Computed values

According to r²SCAN, La6 Lu1 O2 Y1 (Pmma) (m/n superlattice, m = 2, n = 2) has an average bond length from Y to its 12 closest atoms of 3.667 Å.